Computed values

Compound & Space group & Case & Theory & Remark & Result \\
\hline
AgRhSe2 & R-3m & - & PET-OMAD-S (machine-learned potential) & - & mean atomic volume 18.6 Å³ per atom \\
LaYCuZn & P4mm, No. 99 & lattice fixed to that of LaYAuZn & DFT-HSE06 & - & calculated energy band gap 0.00 eV \\
Co$_2$Al$_2$SnSi & Imma, No. 74 & - & DFT (LDA) & doubtful: it includes the strain energy of another functional's geometry & heat of formation -0.33 eV atom⁻¹ \\
Cs$_2$KCo$_3$Se$_6$ & C2/m, No. 12 & - & DFT-HSE06 & - & calculated minimum direct energy gap 1.786 eV \\